wurtzite Al0.83Sc0.17N with Y on 12.5% of the cation sites, stress-free, one quasi-random Al34Sc8Y6N48 cell, lowest unconstrained path found for polarization reversal in 48 formula units
functional: r2SCAN meta-GGA
remark: not checked against measurements
ferroelectric switching barrier: 42.6 meV per formula unit

gas-phase reaction AgEt → Ag + Et
functional: a collision-limit estimate on PBE0-D3(BJ)
remark: not checked against measurements
upper-limit estimate of log10(k$_∞$ / s⁻¹) at T = 200 °C: 0.3
upper-limit estimate of log10(k$_∞$ / s⁻¹) at T = 300 °C: 3.1
upper-limit estimate of log10(k$_∞$ / s⁻¹) at T = 400 °C: 5.1

reaction Mo(N(CH3)2)* + O* → Mo(CH3NCH2)* + OH* on Mo(321)
functional: harmonic transition-state theory on RPBE//rev-vdW-DF2
log10 of the site-normalized forward rate constant in s⁻¹ at unit coverages, 200 °C: -2.0
log10 of the site-normalized forward rate constant in s⁻¹ at unit coverages, 300 °C: 0.5
log10 of the site-normalized forward rate constant in s⁻¹ at unit coverages, 400 °C: 2.2
base-10 logarithm of the per-site reverse rate constant in s⁻¹ at 300 °C and unit coverages: 0.4

α-AlF3(01-12) with one added AlF3 unit, reaction Al(SCH3)* + F* + CH3SH(g) → Al(SCH3)2* + HF(g) at the added Al atom (originally bonded to 5 F), 1.92 nm² cell
functional: r2SCAN+rVV10
remark: not checked against measurements
ΔE of ligand uptake: 0.53 eV

gas-phase dissociative ionization e⁻ + InH(OMe)2 → InH(OMe)⁺ + OCH3 + 2 e⁻
functional: CCSD(T)//ωB97X-D3(BJ)
remark: not checked against measurements
thermodynamic threshold (T = 0 K): 10.21 eV

amorphous HfO$_2$ surface with an OH density of 6.7 nm⁻², reaction O-H* + HfCp(OMe)3 → O-Hf(OMe)3* + CpH (HfCp(OMe)3 = (cyclopentadienyl)trimethoxohafnium) at a full inhibitor layer of bis(dimethylamino)dimethylsilane (bound by SiMe2(NMe2)2 + H* → SiC4H12N* + C2H7N; 1.7 per nm²), less one molecule per cell,, A = 1.19 nm², P = 10 Pa
functional: transition-state theory on optB88-vdW//r2SCAN+rVV10
remark: not checked against measurements; a higher saddle may lie on the way; one patch of a glass that a learned potential made; with estimated vibrations
log10[k(250 °C)/s⁻¹] for the adsorbed precursor state reacting: 3.7

melt-quenched amorphous InGaZnO$_4$ (quench rate 3 K/ps), In atom (bonded to 5 O; 3.90 Å from the defect) at an O vacancy holding two H (charge 0; as two H on metals; the missing O was bonded to 1 In, 1 Ga and 2 Zn; nearest metals Ga at 1.9 Å, Zn at 2.2 Å, In at 2.4 Å, Zn at 2.5 Å and Ga at 3.5 Å)
functional: LAK on r2SCAN geometries
remark: such values missed their lab check, which had only other elements; a learned potential made the glass
¹¹⁵In NMR quadrupolar coupling parameter C_Q: -219 MHz

the reaction SiH2Br* → SiH2* + Br* on Si-terminated NbSi2(10-12)
functional: harmonic transition-state theory on r2SCAN+rVV10//rev-vdW-DF2
remark: the same calculation in rev-vdW-DF2 missed its lab check on barriers; no saddle, as the path falls straight to the products
log10(k$_f$/s⁻¹) at 200 °C: 9.4
log10(k$_f$/s⁻¹) at 300 °C: 10.0
log10(k$_f$/s⁻¹) at 400 °C: 10.4
base-10 logarithm of the per-site reverse rate constant in s⁻¹ at 300 °C and unit coverages: 4.5

hydroxylated α-Al$_2$O$_3$(0001) with 15.3 bridging OH/nm², reaction O-H* + Hf(NEt2)4 → O-Hf(NEt2)3* + HNEt2 (first ligand exchange), in-plane supercell area 1.37 nm²
functional: HSE06-D3(BJ)//r2SCAN+rVV10
remark: not checked against measurements; other bonds change too
reaction energy with both reactants and products at infinite separation: -1.81 eV

AlIr (space group Pm-3m), freestanding nanowire (growth direction [111], diameter 1.33 nm), Al$_{27}$Ir$_{27}$ per period, 54 atoms in total
functional: r2SCAN meta-GGA
remark: not checked against measurements; magnetic here, unlike the bulk, perhaps spuriously
formation energy per atom relative to the parent bulk crystal at 0 K: 0.626 eV/atom
surface excess energy based on nominal area at 0 K: 2.49 J/m²

gas-phase reaction GaMe2(StBu) → GaMe2 + StBu
functional: PBE0-D3(BJ)
Ga-L bond length in the reactant (L = leaving ligand, bound through S): 2.196 Å
summed Wiberg-Mayer bond order to the departing ligand: 1.13
relaxed force constant (1/compliance constant) of the scissile bond: 200 N/m
Bader fragment charge of the leaving ligand before dissociation: -0.48 e
D$_e$ (frozen fragment geometries): 359 kJ/mol

diamond cubic Si (space group Fd-3m), Pt on Si's site next to interstitial H, charge 0, spin 1/2, about Cs symmetry, nucleus: Si with 4 Si at 2.36 to 2.38 Å, 3.89 Å from the atom with the most spin, mean of 2 alike
functional: PBEsol on HSE06 geometries
remark: the isotropic part lacks core polarization
²⁹Si isotropic hyperfine coupling constant: -13.6 MHz
b(²⁹Si) (A∥ = a + 2b): -2.65 MHz

4H-SiC, vacancy–phosphorus defect pair (V$_{Si}$–P$_{Si}$), 4H polytype, charge 0, spin 3/2, on the hexagonal site of Si and the quasi-cubic site of Si, about Cs symmetry, nucleus: C with 1 P at 1.75 Å and 2 Si at 1.86 Å, 3.4 Å from the atom with the most spin
functional: r2SCAN on HSE06 geometries
remark: in a test radical the isotropic part was over 25% off the all-electron value
¹³C Fermi contact term a: 48.4 MHz
dipolar ¹³C hyperfine coupling constant T (A∥ = a$_{iso}$ + 2T): 12.3 MHz

the reaction Al(iPr-amd)(CH3)2* → Al(CH3)2* + iPr-amd* on Al/Co-terminated CoAl(110), iPr-amd: N,N'-diisopropylacetamidinate
functional: harmonic transition-state theory on RPBE//rev-vdW-DF2
remark: the reactant is unbound in this method, so this means little
log10(k$_f$/s⁻¹) at 200 °C: 13.0
log10(k$_f$/s⁻¹) at 300 °C: 13.1
log10(k$_f$/s⁻¹) at 400 °C: 13.1

Mo at the (11-22)[1-100] symmetric tilt grain boundary in hcp Ru, one solute atom per 0.95 nm²
functional: DFT (PBEsol)
remark: only its sign in r2SCAN was checked against measurements
change in ideal work of separation per segregant atom, Rice-Wang thermodynamic model, segregant remaining at its as-fractured site (negative if embrittling): 0.18 eV

gas-phase electron–IrO$_2$Br collision process yielding the IrO$_2$⁺ fragment ion, a neutral Br atom and 2 free electrons
functional: r2SCAN-D4//ωB97X-D3(BJ)
remark: not checked against measurements
thermodynamic threshold (T = 0 K): 13.73 eV